Computed values

compound; system; functional; remark; result
clean W(110); "reaction EtI → C2H4* + I* + H* (in which further bonds part too; EtI = iodoethane), 10 Pa gas pressure, 1.13 nm² cell"; transition-state theory on r2SCAN+rVV10; "this method missed its lab check on sticking probabilities; a structure isn't fully relaxed"; "Arrhenius activation energy of the reaction from the adsorbed state at 250 °C 0.07 eV; log10 of the pre-exponential factor for the reaction from the adsorbed state in s⁻¹ at 250 °C 12.5; log10(k/s⁻¹) from the adsorbed state at 250 °C 11.9; log10 of the reactive sticking probability at 250 °C 0.0"
clean Co(0001); reaction Ru(EtCp)2 → Ru(EtCp)* + EtCp* (Ru(EtCp)2 = bis(ethylcyclopentadienyl)ruthenium), 10 Pa gas pressure, 0.84 nm² cell; transition-state theory on rev-vdW-DF2//r2SCAN+rVV10; "this method missed its lab check on sticking probabilities; a higher saddle may lie on the way; a lower, reacted state exists; crowded by its periodic images"; "Arrhenius activation energy of the reaction from the adsorbed state at 250 °C 0.58 eV; log10(k/s⁻¹) from the adsorbed state at 250 °C 6.8; log10 of the rate constant of the reverse reaction in s⁻¹ at 250 °C -2.2; log10 of the forward turnover frequency in s⁻¹ at 250 °C, neglecting the reverse reaction 3.0"